Computed values

formula	space group	system	functional	remark	result
Cl/Ag(111) with 20.8 Cl atoms nm⁻² adsorbed on the originally clean surface	-	cell area 0.86 nm²	rev-vdW-DF2//r²SCAN+rVV10	a rebuilt layer, which a real surface needn't reach; r2SCAN+rVV10 missed its lab check on level shifts	WF 5.92 eV; ΔΦ relative to the unmodified surface 1.18 eV
molybdenum disilicide	I4/mmm	freestanding 1.13-nm-thick (110)-oriented thin film, 5 monolayers	DFT (r2SCAN)	this method missed its lab check on elements' work functions	Φ 4.11 eV
an adlayer of TiCp on Al-terminated Al3Ti(110)	-	1.87 nm² cell	rev-vdW-DF2	-	Φ(θ = 0.5 nm⁻²) 4.14 eV; q_Bader per adsorbate (average, 0.5 nm⁻²) 0.57 e; Φ(θ = 1.1 nm⁻²) 4.03 eV; q_Bader per adsorbate (average, 1.1 nm⁻²) 0.42 e; Φ(θ = 2.1 nm⁻²) 3.89 eV; q_Bader per adsorbate (average, 2.1 nm⁻²) 0.40 e
Ru(0001) surface with a (2×2) quarter-monolayer oxygen overlayer at hcp sites and 15.9 subsequently adsorbed fluorine atoms per nm²	-	cell area 1.01 nm²	rev-vdW-DF2//r²SCAN+rVV10	a rebuilt layer, which a real surface needn't reach; r2SCAN+rVV10 missed its lab check on level shifts	WF 7.65 eV; ΔΦ relative to the unmodified surface 2.21 eV